Computed values

r2SCAN gives the (001) surface of La3Ni2Cu9 in Immm (no spin) a workfunction of 2.96 eV.

r2SCAN predicts that a (211) slab of cubic antiperovskite La3AlN has a workfunction of 2.52 eV.

r2SCAN+U gives triclinic Cu5AuGe5BO18 in P1, no. 1 a volume per atom of 16.4 Å³ per atom.

HSE06 predicts that BiAuO3 in Pbcm has a calculated bandgap of 1.92 eV.

HSE06 gives monoclinic barium yttrium oxide (BaY2O4) in P2/m, no. 10 a calculated smallest direct band-gap energy Eg,dir of 4.08 eV.

r2SCAN gives trigonal Ti4Hg4C3 in P-3m1, no. 164 (spin polarisation off) a mass density of 10.27 g/cm3, an E_coh per atom of 4.55 eV per atom and a total density of states (TDOS) at EF of 0.349 per eV per atom.

r2SCAN gives a (010) slab of orthorhombic RbY12Ge10Te2 in Cmmm, no. 65 a workfunction of 2.21 eV.

r2SCAN gives U3Hf6P10 in P1 a volume per atom of 20.2 Å³ per atom.

r2SCAN gives CdGa32Al3N36 in P3m1 (remark: the magnetic order is undecided) a net magnetization of 0.01 μ_B/atom.

r2SCAN+rVV10 gives P15S2 in P1 a heat of formation of -0.02 eV per atom.

HSE06 predicts that BiNb3O10 in P-1 has a calculated bandgap of 2.76 eV.

r2SCAN gives NaNdSe2 in R-3m an ion-clamped dielectric constant (r²SCAN) of 5.64.

r2SCAN predicts that a neutral N vacancy in rhombohedral Sc2Ti6WN9 in R3m, no. 160 has a total magnetic moment change ΔM upon vacancy formation of 0.00 Bohr magnetons.

HSE06 gives orthorhombic LiZn2F5 in Cmcm, no. 63 a calculated smallest direct band-gap energy Eg,dir of 6.92 eV.

r2SCAN predicts that a (170) slab of orthorhombic Ti3Mo2Tc2 in Cmcm, no. 63 has a specific surface energy of 2.79 J/m^2.

r2SCAN predicts that triclinic GdY7Si8O28 in P1, no. 1 has a heat of formation of -3.49 eV per atom.